Computed values

1. amorphous Y72Al15Hf13 oxide: r²SCAN+rVV10 (remark: a learned potential made the glass) cv (harmonic, 100 K) 0.176 kJ/(kg K), cv (harmonic, 150 K) 0.270 kJ/(kg K), cv (harmonic, 200 K) 0.341 kJ/(kg K), cv (harmonic, 250 K) 0.392 kJ/(kg K), cv (harmonic, 300 K) 0.428 kJ/(kg K), cv (harmonic, 400 K) 0.473 kJ/(kg K)
2. a-Si0.63Ca0.37O0.684N0.631: r²SCAN+rVV10 (remark: a learned potential made the glass) cv (harmonic, 100 K) 0.251 kJ/(kg K), cv (harmonic, 150 K) 0.401 kJ/(kg K), cv (harmonic, 200 K) 0.525 kJ/(kg K), cv (harmonic, 250 K) 0.626 kJ/(kg K), cv (harmonic, 300 K) 0.708 kJ/(kg K), cv (harmonic, 400 K) 0.827 kJ/(kg K)
3. amorphous 58.1CaO–27.1Al2O3–7.9SiO2–6.9MgO (mol%): r²SCAN+rVV10 (remark: a learned potential made the glass) cv (harmonic, 500 K) 0.922 kJ/(kg K), cv (harmonic, 600 K) 0.960 kJ/(kg K)
4. amorphous Hf62Si38 oxide: r²SCAN+rVV10 (remark: a learned potential made the glass) cv (harmonic, 500 K) 0.414 kJ/(kg K), cv (harmonic, 600 K) 0.433 kJ/(kg K)
5. a-As21Si15Te64: r²SCAN+rVV10 (remark: a learned potential made the glass) cv (harmonic, 500 K) 0.241 kJ/(kg K), cv (harmonic, 600 K) 0.242 kJ/(kg K)
6. amorphous Al86Mg14 oxide: r²SCAN+rVV10 (remark: a learned potential made the glass) cv (harmonic, 100 K) 0.228 kJ/(kg K), cv (harmonic, 150 K) 0.406 kJ/(kg K), cv (harmonic, 200 K) 0.564 kJ/(kg K), cv (harmonic, 250 K) 0.694 kJ/(kg K), cv (harmonic, 300 K) 0.797 kJ/(kg K), cv (harmonic, 400 K) 0.938 kJ/(kg K)
7. a-Ge26Te74: r²SCAN+rVV10 (remark: a learned potential made the glass) cv (harmonic, 500 K) 0.218 kJ/(kg K), cv (harmonic, 600 K) 0.218 kJ/(kg K)
8. amorphous As39Te33Se28: r²SCAN+rVV10 (remark: a learned potential made the glass) cv (harmonic, 500 K) 0.263 kJ/(kg K), cv (harmonic, 600 K) 0.264 kJ/(kg K)
9. amorphous Si63C23H14 at 2.222 g/cm³: r²SCAN+rVV10 (remark: a learned potential made the glass) cv (harmonic, 500 K) 0.988 kJ/(kg K), cv (harmonic, 600 K) 1.04 kJ/(kg K)
10. a-Si0.7Mg0.3O1.016N0.456: r²SCAN+rVV10 (remark: a learned potential made the glass) cv (harmonic, 100 K) 0.242 kJ/(kg K), cv (harmonic, 150 K) 0.407 kJ/(kg K), cv (harmonic, 200 K) 0.549 kJ/(kg K), cv (harmonic, 250 K) 0.666 kJ/(kg K), cv (harmonic, 300 K) 0.762 kJ/(kg K), cv (harmonic, 400 K) 0.904 kJ/(kg K)
11. Fe76B16Zr8 metallic glass: r2SCAN (remark: a learned potential made the glass) cv (harmonic, 100 K) 0.231 kJ/(kg K), cv (harmonic, 150 K) 0.320 kJ/(kg K), cv (harmonic, 200 K) 0.371 kJ/(kg K), cv (harmonic, 250 K) 0.403 kJ/(kg K), cv (harmonic, 300 K) 0.423 kJ/(kg K), cv (harmonic, 400 K) 0.447 kJ/(kg K)
12. Ta39Ti29B24Nb8 metallic glass: r2SCAN (remark: a learned potential made the glass) cv (harmonic, 500 K) 0.249 kJ/(kg K), cv (harmonic, 600 K) 0.253 kJ/(kg K)
13. amorphous 43.7Al2O3–41.3SiO2–15.1B2O3 (mol%): r²SCAN+rVV10 (remark: a learned potential made the glass) cv (harmonic, 500 K) 1.03 kJ/(kg K), cv (harmonic, 600 K) 1.10 kJ/(kg K)
14. amorphous La32Lu30Al20Hf18 oxide: r²SCAN+rVV10 (remark: a learned potential made the glass) cv (harmonic, 500 K) 0.366 kJ/(kg K), cv (harmonic, 600 K) 0.377 kJ/(kg K)
15. a-Ge17Se55Te28: r²SCAN+rVV10 (remark: a learned potential made the glass) cv (harmonic, 100 K) 0.199 kJ/(kg K), cv (harmonic, 150 K) 0.231 kJ/(kg K), cv (harmonic, 200 K) 0.247 kJ/(kg K), cv (harmonic, 250 K) 0.256 kJ/(kg K), cv (harmonic, 300 K) 0.260 kJ/(kg K), cv (harmonic, 400 K) 0.266 kJ/(kg K)
16. amorphous Hf69Nb25Bi6 oxide: r²SCAN+rVV10 (remark: a learned potential made the glass) cv (harmonic, 500 K) 0.357 kJ/(kg K), cv (harmonic, 600 K) 0.369 kJ/(kg K)